First-principles data

crystal, symmetry, system, method, remark, result
V₃Cu (100), "Cmmm, #65", slab thickness = 9.2 Å, optB88-vdW, -, density of states within about 0.2 eV of the Fermi energy 1.126 states/eV per atom
CeNi₂Si₂ (100), "I4/mmm, #139", slab thickness = 6.0 Å, PBEsol, -, density of states within about 0.2 eV of the Fermi energy 1.666 states/eV per atom; spin polarisation near the Fermi level 53.46 %; maximum local spin moment 0.713 Bohr magnetons
Mg₂LaSnGe, -, "(100)-oriented slab, ~9 Å thick, outermost Mg replaced by Cd", HISS, doubtful, density of states within about 0.2 eV of the Fermi energy 0.326 states/eV per atom
PtAu4Ag, Cmc21, "(010) surface, 14.8 Å film", LDA, -, density of states within about 0.2 eV of the Fermi energy 0.358 states/eV per atom
ScTiAg₄ (101), "P4/mmm, #123", slab thickness = 12.8 Å, r2SCAN, -, density of states within about 0.2 eV of the Fermi energy 0.439 states/eV per atom; spin polarisation near the Fermi level 9.59 %; maximum local spin moment 1.378 Bohr magnetons
Mg4MnPd5, P4/mmm, "(110) surface, 6.4 Å film", r2SCAN+rVV10, not the ground state; doubtful, density of states within about 0.2 eV of the Fermi energy 0.466 states/eV per atom
Fe2Ge, -, "(10-10) film, about 11 Å thick, with Co for the outermost Fe", PBEsol, -, density of states within about 0.2 eV of the Fermi energy 0.775 states/eV per atom; spin polarisation near the Fermi level -54.35 %; maximum local spin moment 2.430 Bohr magnetons
TiMo8, C2/m, "(100) surface, 6.0 Å film", SG4, -, density of states within about 0.2 eV of the Fermi energy 1.063 states/eV per atom